Calculated properties

cubic Sr₂LaFeO₆ (strontium lanthanum iron oxide) [Fm3̄m] was studied in WC (remark: not the ground state), where its mean atomic volume equals 14.0 Å³/atom.